Computed values

| Compound | Space group | System | Method | Result |
|---|---|---|---|---|
| orthorhombic NiFe5 | Cmmm, no. 65 | - | EAM (force field) | volume 11.3 Å³/atom |
| GaScO3 | R3c | - | LDA | volume 10.4 Å³/atom |
| Fe2CoNi | P2/m | - | SevenNet-l3i5 (machine-learned potential) | lowest optical phonon at the zone centre (negative if imaginary) 106.7 cm⁻¹ |
| trigonal ordered Ga0.5Al0.5N | P3m1, no. 156 | uniaxial strain ε = +3% along [0001] | r²SCAN | volume 11.1 Å³/atom |